r2SCAN gives NbCoNi [Cmcm] an electron occupation of the 4d subshell per niobium atom of 4.4, a Nb 4d-band center vs. E_F (occupied states) of -2.91 eV, an electron occupation of the 3d subshell per cobalt atom of 7.7, a Co 3d-band center vs. E_F (occupied states) of -2.59 eV, an electron occupation of the 3d subshell per nickel atom of 8.8 and a Ni 3d-band center vs. E_F (occupied states) of -2.32 eV. r2SCAN+rVV10 gives Rb2TeI4 [#139] an electron occupation of the 5p subshell per iodine atom of 5.4 and a mean energy of the filled iodine 5p states measured from the valence band edge of -1.85 eV.